Computed values

According to r2SCAN, a (01-12)-oriented O2 Sc1 Y1 surface (R-3m) has a vacuum work function of 2.34 eV.